* RuC [F-43m], (110) surface: DFT-r2SCAN surface energy per unit area 2.47 J/m²
* TlAgMgHgSe4(001) [I-4, No. 82]: DFT-r2SCAN surface energy per unit area 0.35 J/m²
* W2ReFeB3(130) [Cmcm, No. 63]: DFT-r2SCAN surface energy per unit area 2.56 J/m²
* Th8Zn5Ga3Si10(001) [Amm2, No. 38]: DFT-r2SCAN surface energy per unit area 1.04 J/m²
* LuScTi4Ni8Pd10 [P4/mmm], (102) surface, no spin: DFT-r2SCAN surface energy per unit area 2.02 J/m²
* CsSc3Rh2Sn(001) [I4/mmm, No. 139]: DFT-r2SCAN surface energy per unit area 0.05 J/m²
* Hg4SeS3(120) [Pmn2_1, No. 31]: r2SCAN+rVV10 (remark: perhaps lowered by a distortion) surface energy per unit area 0.28 J/m²
* MgZn4S5 [P3m1], (10-11) surface: DFT-r2SCAN (remark: may be polar) surface energy per unit area 0.63 J/m²
* Cd2GeSiAs4(102) [I-4, No. 82]: r2SCAN+rVV10 surface energy per unit area 0.76 J/m²
* Hf2Sn [Pnma], (010) surface: DFT-r2SCAN surface energy per unit area 1.65 J/m²
* Hf3AsN3(2-1-12) [P-31m, No. 162]: DFT-r2SCAN surface energy per unit area 1.13 J/m²
* GdHg8Zn7PSe8S7(11-20) [R3m, No. 160]: r2SCAN+rVV10 surface energy per unit area 0.44 J/m²
* LiTiTa3N5(510) [Cmcm, No. 63]: DFT-r2SCAN surface energy per unit area 2.30 J/m²
* CrRh2(0001) [P6_3/mmc, No. 194]: DFT-r2SCAN surface energy per unit area 1.59 J/m²
* Li2Ir2Zn3Ga [Pn-3m], (221) surface: DFT-r2SCAN surface energy per unit area 1.31 J/m²
* HfSnO4 [P21212], (111) surface: DFT-r2SCAN surface energy per unit area 1.50 J/m²
* LaTa3W3MoS14(0001) [P-6, No. 174]: r2SCAN+rVV10 surface energy per unit area 0.55 J/m²
* TaIrSn(110) [F-43m, No. 216]: r2SCAN+rVV10 surface energy per unit area 2.57 J/m²
* Ba3SrGe2(001) [P2_1/m, No. 11]: DFT-PBEsol surface energy per unit area 0.50 J/m²
* In18MoN20 [Pmn21], (110) surface: DFT-r2SCAN surface energy per unit area 1.53 J/m²
* Cu2O(20-1) [P2_1/m, No. 11]: r2SCAN+U+rVV10 surface energy per unit area 0.94 J/m²
* CaBe2As2(105) [I4/mmm, No. 139]: r2SCAN+rVV10 surface energy per unit area 0.65 J/m²
* PaV2Si2C(001) [P4/mmm, No. 123]: DFT-PBEsol surface energy per unit area 2.28 J/m²
* MgW2N4 [R-3m], (0001) surface: r2SCAN+rVV10 surface energy per unit area 0.35 J/m²